gaseous Te(NH2)(NEtMe)⁻, doublet, anion of: amido(ethylmethylamido)tellurium by ωB97X-D3(BJ) => Hirshfeld partial charge on tellurium -0.17 e, total Hirshfeld charge of the coordinated NH2 group -0.34 e, Hirshfeld charge of the ethylmethylamido group -0.49 e, Hirshfeld spin population on the Te atom 0.51, Hirshfeld-integrated spin density on the amide (NH2) ligand 0.24, Hirshfeld spin population of the ethylmethylamido group 0.26
the gas-phase dissociative ionization e⁻ + NH2Br → NHBr + H⁺ + 2 e⁻ by r2SCAN-D4//ωB97X-D3(BJ) (remark: not checked against measurements) => 0 K thermochemical threshold energy 17.33 eV
NH<sub>2</sub>/NH-terminated β-Si<sub>3</sub>N<sub>4</sub>(0001) with 6.0 NH<sub>2</sub> nm⁻² and 6.0 NH nm⁻², S atom (in CH3O3S, which has no bond to the surface; bonded to 3 O and C; accepting an H bond from N) of reacted MeSO3H (split into CH3O3S (with no bond to the surface) and H (on N)), θ = 0.67 nm⁻² by r2SCAN ΔSCF on r2SCAN+rVV10 geometries (remark: not checked against measurements; other products may be lower) => S 2p3/2 core-level shift (CLS) referenced to S with 3 O and one C as bonded neighbors in the free methanesulfonic acid molecule -3.10 eV, initial-state part of the S 2p3/2 shift (relative to S bonded to 3 O and C in gaseous MeSO3H) -1.87 eV, final-state (screening) part of the S 2p3/2 shift (relative to S bonded to 3 O and C in gaseous MeSO3H) -1.23 eV
amorphous oxide of Ga and Zn in the atomic ratio 1:1, Zn atom (bonded to 4 O; 3.78 Å from the defect) at an O vacancy holding one H (charge -1; as H on metal; the missing O was bonded to 2 Ga and 2 Zn; nearest metals Ga at 1.3 Å, Zn at 1.8 Å, Zn at 2.1 Å, Zn at 3.2 Å and Zn at 3.4 Å) by r²SCAN (remark: such values missed their lab check; a learned potential made the glass; metals trap two of the electrons, and in HSE06 such forms are almost never as stable as charge +1) => C_Q (e²qQ/h) of ⁶⁷Zn 17.0 MHz, electric-field-gradient (EFG) asymmetry η 0.70
bare Cu(111), band of the C-C stretch of CH3 bonded to C (mixed with the rock of CH3 bonded to C; skeletal bend at S bonded to C and two Cu; one mode per cell) at the reacting site after the step EtSH → SEt* + H* (EtSH dissociates at a bond to H), 0.9 nm² cell by r2SCAN+rVV10 (remark: such values missed their lab check in r2SCAN+rVV10; the product may have lower forms) => harmonic normal-mode frequency 1060 cm⁻¹, harmonic frequency with H replaced by D 897 cm⁻¹
SiCl<sub>3</sub>I(ads) on HfSi(210) (Si-term., b < c < a) by detailed balance with unit sticking on RPBE//rev-vdW-DF2 (remark: the same calculation in rev-vdW-DF2 missed its lab check on binding energies; an adsorbate has partly split) => lg(k<sub>des</sub>/s⁻¹) at T = 200 °C 9.1, lg(k<sub>des</sub>/s⁻¹) at T = 300 °C 10.3, lg(k<sub>des</sub>/s⁻¹) at T = 400 °C 11.2
O-deficient, Al-doped monoclinic HfO<sub>2</sub> (P21/c), 6.25% of cation sites holding Al and 1.56% of O sites empty for charge neutrality, +2% biaxial strain relative to the polar phase's (001) plane, lowest-energy orientation for this phase, one Hf<sub>30</sub>Al<sub>2</sub>O<sub>63</sub> SQS cell by r2SCAN+rVV10 => theoretical density 9.749 g/cm³, effective polar phonon wavenumber 343 cm⁻¹
PdF<sub>3</sub> (#167) by optB88-vdW//rev-vdW-DF2 (remark: not checked against measurements; counts from a falsely ferromagnetic state of an element; open d shells are described poorly without a U) => ΔG<sub>f</sub>(200 °C) from Pd(s) and F<sub>2</sub>(g, 1 bar), harmonic approximation -1.090 eV per atom, ΔG<sub>f</sub>(300 °C) from Pd(s) and F<sub>2</sub>(g, 1 bar), harmonic approximation -1.032 eV per atom, ΔG<sub>f</sub>(400 °C) from Pd(s) and F<sub>2</sub>(g, 1 bar), harmonic approximation -0.974 eV per atom
dissociation of adsorbed cyclo[C(CC)CHCHCCHCH] into cyclo[C(CC)CCHCCHCH]* and H* on Ru(10-11) by harmonic transition-state theory on RPBE//rev-vdW-DF2 => lg(k<sub>fwd</sub>/s⁻¹) at 200 °C 5.7, lg(k<sub>fwd</sub>/s⁻¹) at 300 °C 7.0, lg(k<sub>fwd</sub>/s⁻¹) at 400 °C 8.0, log₁₀(k_−1/s⁻¹), reverse step, per site with θ = 1 for each reacting adsorbate, T = 300 °C 7.4
WO(OH)* → WO<sub>2</sub>* + H* on W(110) by harmonic transition-state theory on r2SCAN+rVV10//rev-vdW-DF2 (remark: the same calculation in rev-vdW-DF2 missed its lab check on barriers) => lg(k<sub>fwd</sub>/s⁻¹) at 200 °C 6.8, lg(k<sub>fwd</sub>/s⁻¹) at 300 °C 7.9, lg(k<sub>fwd</sub>/s⁻¹) at 400 °C 8.7, log₁₀(k_−1/s⁻¹), reverse step, per site with θ = 1 for each reacting adsorbate, T = 300 °C 0.1
Pd<sub>2</sub>Be (#139), relaxed using the r2SCAN functional by HSE06 => resistivity–mean free path product for transport along a, constant-λ approximation 8.96 ×10⁻¹⁶ Ω m², product of bulk resistivity and electron mean free path for current along c, with constant mean free path 9.76 ×10⁻¹⁶ Ω m², resistivity-mean free path product ρλ in the constant-λ approximation (from the orientationally averaged conductivity) 9.21 ×10⁻¹⁶ Ω m²
first transition state in the aqueous cleavage of the Si-O bond of Si(OH)2-O in the ring Si(OH)2O(Si(OH)2O) (a cluster model of strained SiO2) by water, 3 further explicit waters, in pure water, associative path; at this point: Si-O forms by ωB97M-V/SMD//B3LYP-D4 => Wiberg bond index of the Si–O bond to the leaving group 0.61, q<sub>IAO</sub>(central Si) 1.92 e, q<sub>IAO</sub>(leaving O) -1.03 e, Wiberg bond index of the forming Si–O bond 0.10
Fe_2/ML-WSe<sub>2</sub> (ML = monolayer), adsorbed without reacting with the surface by HSE06+D3(BJ)//r2SCAN+rVV10 (remark: the same calculation in r2SCAN+rVV10 missed its lab check; rests on an intact structure that is metastable against reacting with the surface; the flat form isn't level) => energy of the heaped or upright form less the flat-lying form -0.11 eV
Mg substituting for Al at the Σ5 (310)[001] symmetric tilt grain boundary in CsCl-type NiAl, one solute atom per 0.78 nm² by r²SCAN (remark: not checked against measurements) => solute binding energy at the most stable site relative to a substitutional site in bulk NiAl, negative if bound -0.38 eV
interstitial H near the Si<sub>0.5</sub>Ge<sub>0.5</sub>/Si(001) interface, with the Si<sub>0.5</sub>Ge<sub>0.5</sub> pseudomorphic, 4.2 Å deep in Si<sub>0.5</sub>Ge<sub>0.5</sub> from interface 1, bonded to 2 Si in the +1 charge state and to 1 Si in the -1 state by HSE06 (remark: one site in one model; shallow levels aren't counted) => preferred charge state in the p-type limit (Fermi level at the Si<sub>0.5</sub>Ge<sub>0.5</sub> VBM) 1 e, stable defect charge state at E<sub>F</sub> = E<sub>C</sub> of Si<sub>0.5</sub>Ge<sub>0.5</sub> -1 e
non-crystalline In–Ga–Zn oxide with [In]:[Ga]:[Zn] = 2:1:2, O atom (bonded to 2 In and 2 Zn; 3.01 Å from the defect) at an O vacancy holding one H (charge -1; as H on metal; the missing O was bonded to 1 In, 1 Ga and 1 Zn; nearest metals Ga at 1.8 Å, Zn at 2.0 Å, In at 2.5 Å, Zn at 3.0 Å and Zn at 3.3 Å) by r²SCAN (remark: such values missed their lab check; a learned potential made the glass; it may ionize in a larger cell; metals trap two of the electrons, and in HSE06 such forms are almost never as stable as charge +1; includes a lasting rearrangement of the glass; the sign means little, as η is near 1) => nuclear quadrupole coupling constant C_Q of ¹⁷O 1.53 MHz, electric-field-gradient (EFG) asymmetry η 0.93
the gas-phase abstraction Ni(EtCp)2 + OH → Ni(cyclo[C(CHCH3)CHCHCHCH])(EtCp) + H2O by PW6B95-D3(BJ)//ωB97X-D3(BJ) (remark: the same calculation in ωB97M-V missed its lab check on transition metals' reaction enthalpies) => ΔH<sub>rxn</sub> at 298 K -142.8 kJ mol⁻¹
otherwise H-terminated Si(001)-(2×1), reaction SiCl2(g) → SiCl2* (addition to dangling bonds; the Si atom bridges the two sites) at the two atoms of one dimer (bare Si and bare Si), 2.36 nm² supercell by HSE06-D3(BJ)//r2SCAN+rVV10 with a ωB97M-V cluster correction (remark: not checked against measurements; one of the step's bonds has already formed) => binding energy before reaction (negative if bound) -2.09 eV
TiCpCl3 adsorbed on Si-terminated TiSi(210) (axes b < c < a) by r2SCAN+rVV10//rev-vdW-DF2 (remark: the same calculation in rev-vdW-DF2 missed its lab check) => adsorption energy E<sub>ads</sub> (negative = bound) -2.08 eV, formation energy relative to Ti(s), CH<sub>4</sub>(g), HCl(g) and H<sub>2</sub>(g) -0.52 eV
InGaZnO<sub>4</sub> (amorphous), H atom (neighbours In at 2.06 Å (which has 5 O), In at 2.08 Å (5 O); nearest O at 2.32 and 2.48 Å) at interstitial H (charge -1; as H on metal; nearest metals In at 2.1 Å, In at 2.1 Å, Zn at 2.7 Å, Ga at 2.7 Å and In at 2.7 Å) by HSE06 on r2SCAN geometries (remark: such values missed their lab check, which had only other elements; a learned potential made the glass; usually not the lowest form at this charge) => C_Q(²H) 0.026 MHz, electric-field-gradient (EFG) asymmetry η 0.56
reaction HCl + Y(OH)<sub>2</sub>(OYCl<sub>2</sub>(H<sub>2</sub>O))(H<sub>2</sub>O) → YCl<sub>3</sub>(H<sub>2</sub>O) + Y(OH)<sub>3</sub>(H<sub>2</sub>O) in water, in pure water, 1 M undissociated molecules, continuum solvation only by LC-ωPBE-D3(BJ)/SMD//B3LYP-D4 (remark: checked against only a few measurements) => Gibbs free energy of reaction at 25 °C -16.6 kJ mol⁻¹
reaction Pt(acac)* → Pt* + acac* on Si-terminated PtSi(011) (axes b < a < c), acac: acetylacetonate by rev-vdW-DF2 => platinum-carbon distance in the activated complex (bond being broken) 2.99 Å, rigid-slab imaginary frequency at the first-order saddle point, given as a positive number 32 cm⁻¹, total net Bader charge of the adsorbed species in the TS geometry -1.87 e, ZPE correction to the forward barrier -0.01 eV
hydroxylated monoclinic ZrO2(-111), with 4.5 bridging OH per nm², reaction O-H* + Ru(EtCp)2 → O-Ru(EtCp)* + EtCpH (Ru(EtCp)2 = bis(ethylcyclopentadienyl)ruthenium) at a full inhibitor layer of butanethiol (bound by BuSH + OH* → C4H9S* + H2O; 3.0 per nm²), less one molecule per cell,, 1.33 nm² cell, gas at 10 Pa by transition-state theory on optB88-vdW//r2SCAN+rVV10 (remark: not checked against measurements; from a constrained structure, not a true saddle; other bonds change too; with estimated vibrations) => log10 of the reverse rate constant in s⁻¹ at 250 °C 10.3
cubic Y2O3 (Ia-3), F on O's site next to a vacancy of O, charge +1, atom: F with 4 Y at 2.35 to 2.41 Å and 4 O at 2.83 to 2.89 Å, part of the defect by HSE06 ΔSCF on r2SCAN geometries (remark: such values missed their lab check, which had only other elements) => F 1s core-level binding energy shift relative to substitutional F on the O site in charge state +1 -0.30 eV
alpha-Ge, interstitial boron atom (B<sub>i</sub>), in the lowest-energy configuration along its migration path by r²SCAN (remark: a rival form or path lies close; this method missed its lab check) => ΔV<sub>rel</sub> (q = +1, E<sub>F</sub> = E<sub>V</sub>) 18.8 Å³, relaxation volume in charge state +1 with the Fermi level at the conduction band minimum 26.2 Å³
single Zr atom on freestanding pristine monolayer 1T-TiS<sub>2</sub> by RPBE on r2SCAN+rVV10 geometries (remark: not checked against measurements) => activation energy for penetration of the sheet from the site where it lands 1.55 eV
O-deficient, Al-doped monoclinic Hf<sub>0.5</sub>Zr<sub>0.5</sub>O<sub>2</sub> (P21/c), 6.25% of cation sites holding Al and 1.56% of O sites empty for charge neutrality, +1% biaxial strain relative to the polar phase's (001) plane, lowest-energy orientation for this phase, one Hf<sub>15</sub>Zr<sub>15</sub>Al<sub>2</sub>O<sub>63</sub> SQS cell by r2SCAN+rVV10 => theoretical density 7.768 g/cm³, effective polar phonon wavenumber 353 cm⁻¹
4H-SiC (P63mc), Cl on C's site, on the hexagonal site of C, net spin 1 μB at charge 0 and 0 μB at charge -1 by DD-r2SCAN (remark: such values missed their lab check) => optical ionization energy (vertical) for electron detrapping from charge -1 1.10 eV, vertical emission energy for radiative hole capture at charge state -1 2.40 eV, vertical excitation energy from the VBM to the defect level, initial charge state 0 3.48 eV
amorphous SiO<sub>2</sub> surface at a coverage of 4.1 Si-CH<sub>3</sub> groups per nm², Cl atom (bonded to Ta; Cl-Ta 2.31 Å; one of 4 alike) of intact adsorbed TaCl5, θ = 0.69 nm⁻² by r2SCAN ΔSCF on r2SCAN+rVV10 geometries (remark: its lab check passed, but had no case like this; one small patch, and a learned potential made the glass) => chlorine 2p3/2 ionisation energy referred to the adsorbate-free surface's vacuum level after calibration against a single measured line 204.14 eV
amorphous HfO<sub>2</sub> surface with OH at an areal density of 6.7 nm⁻², surface Hf atom (bonded to 6 O, and to N of the adsorbate; 3.2 Å below the adsorbate-free surface's top heavy atom) beside intact adsorbed imidazole, θ = 0.84 nm⁻² by HSE06 ΔSCF on r2SCAN+rVV10 geometries (remark: its lab check passed, but had no case like this; one small patch, and a learned potential made the glass; its calibration, in a metal, may not carry over; less sure for a transition metal in a compound) => hafnium 4f7/2 ionisation energy referred to the adsorbate-free surface's vacuum level after calibration against a single measured line 20.76 eV
the gas-phase dissociative electron attachment e⁻ + SnH(OMe)2 → Sn(OMe)2⁻ + H by ωB97M-V//ωB97X-D3(BJ) (remark: not checked against measurements) => 0 K thermochemical threshold energy 0.24 eV
clean TiN(100), bis(ethylcyclopentadienyl)ruthenium adsorbed on a full inhibitor layer of 1-hexyne (bound by BuCCH → C6H9* + ½ H2; 5.6 per nm²), lateral cell area 1.78 nm², under 10 Pa of gas by transition-state theory on optB88-vdW//r2SCAN+rVV10 (remark: not checked against measurements; with estimated vibrations) => log10 of the equilibrium fractional coverage by the intact molecule at 250 °C, ignoring reactions -8.3